Computed values

crystal; space group; method; ΔE_mix vs. R-3m MgZr3Ru4 and R-3m MgZr3Co4 [meV/atom]
Mg2Zr6Co5Ru3; #6; MACE-MPA-0 (machine-learned potential); 2.393